IrICl2 [P-1] | HSE06 | calculated band gap energy Eg of the free-standing monolayer: 2.84 eV
Ba8NiAu2 [C2/m, #12] | r2SCAN+rVV10 | calculated band gap energy Eg of the free-standing monolayer: 0.00 eV
UO2F2 [R-3m] | r2SCAN+rVV10 | calculated band gap energy Eg of the free-standing monolayer: 2.81 eV | calculated minimum direct band gap of the monolayer: 2.83 eV | calculated monolayer band gap with spin-orbit coupling: 2.27 eV
C2H8CoMoN2O4 [P21/c, #14] | HSE06 | calculated band gap energy Eg of the free-standing monolayer: 3.88 eV